1. Ga4TiO8 (C2/m): r²SCAN shifted to the HSE06 gap 589 nm refractive index along an indicatrix axis inclined at 10° to a 1.92, real part of the refractive index for E ∥ b at 589 nm 2.00, n (λ = 589 nm, E at 45° to c) 2.02
2. Sc2O2Te (P6_3/mmc): r2SCAN ε_1 at 633 nm 10, imaginary part of the dielectric constant at a wavelength of 633 nm 3.5
3. stannite Cu2CdSnSe4 (I-42m): HSE06 + SOC maximum hole effective mass over all directions 0.72 m_e, valence-band density-of-states effective mass 0.84 m_e, N_V (300 K) 1.9e+19 cm⁻³
4. Ba2Au4ZnGe3 (P-4m2): r2SCAN partial DOS of Ba 5d states at E_F per eV and Ba atom 0.48, partial DOS of Au 5d states at E_F per eV and Au atom 0.12, partial DOS of Zn 3d states at E_F per eV and Zn atom 0.005, partial DOS of Ge 4s states at E_F per eV and Ge atom 0.048, partial DOS of Ge 4p states at E_F per eV and Ge atom 0.56
5. MnSn2S3 (Pnma): r²SCAN+rVV10 enthalpy of formation -0.61 eV/atom
6. Zr5Mn7 (P-1): r2SCAN calculated E_g 0.00 eV
7. Sc3AgC (Pm-3m): r2SCAN average partial charge on scandium by Bader partitioning 1.55 e, average partial charge on silver by Bader partitioning -2.27 e, average partial charge on carbon by Bader partitioning -2.40 e
8. BaMgRhSi (P4/nmm): r2SCAN per-atom electron population of the occupied Ba(5p) states 6.0, normalized first moment of the occupied Ba 5p projected density of states about E_F -14.03 eV, per-atom electron population of the occupied Rh(4d) states 8.4, normalized first moment of the occupied Rh 4d projected density of states about E_F -3.15 eV, per-atom electron population of the occupied Si(3p) states 3.1, normalized first moment of the occupied Si 3p projected density of states about E_F -2.97 eV
9. Y2Ir3ZnGa4 (P-4m2): r2SCAN (remark: metallic, and in good metals electrons carry most of the heat) ratio of bulk to shear moduli (K/G) 4.55, longitudinal speed of sound 4.15 km/s, transverse sound velocity 1.71 km/s, mean sound velocity v_m 1.94 km/s, Debye temp. 221 K, minimum lattice thermal conductivity 0.62 W/(m K)
10. Hf4C2AsP (P-6m2): r2SCAN imaginary dielectric function ε_2 (interband only) at 0.5 eV 17, imaginary dielectric function ε_2 (interband only) at 0.75 eV 6.8, imaginary dielectric function ε_2 (interband only) at 1 eV 5.3, imaginary dielectric function ε_2 (interband only) at 1.25 eV 7.2, imaginary dielectric function ε_2 (interband only) at 1.5 eV 11, imaginary dielectric function ε_2 (interband only) at 2 eV 13
11. Sr2Ta2O7 (Cmc2_1): r²SCAN shifted to the HSE06 gap refractive index in the long-wavelength limit 1.99, electronic contribution to the dielectric constant 3.95, refractive index n (λ = 589 nm) 2.03, long-wavelength birefringence 0.048, birefringence at 589 nm 0.052, V-number 33
12. ordered FrBr0.4Cl0.6 (C2/m): r²SCAN+rVV10 atomic volume 46.4 Å³ per atom
13. Mg4Au5Sb (P4/mmm): r2SCAN bulk modulus B 89 GPa
14. K2BeSnSe4 (I-4): r²SCAN+rVV10 shifted to the HSE06 gap n_o(589 nm) 2.60, refractive index along the c axis at 589 nm 2.42
15. Y2Pd2Si3 (Cmcm): r2SCAN imaginary dielectric function ε_2 (interband only) at 3 eV 14, imaginary dielectric function ε_2 (interband only) at 5 eV 8.8
16. CeCoGeH (P4/nmm): r2SCAN average partial charge on cerium by Bader partitioning 1.60 e, average partial charge on cobalt by Bader partitioning -0.22 e, average partial charge on germanium by Bader partitioning -0.71 e, average partial charge on hydrogen by Bader partitioning -0.67 e